{"compound": "Zn6P3ICl2", "system": "sheet", "method": "DFT (PBE)", "remark": "doubtful: it includes the strain energy of another functional's geometry", "ΔE_mix vs. isostructural 2D Zn2PI and 2D Zn2PCl [meV per atom]": -9.273}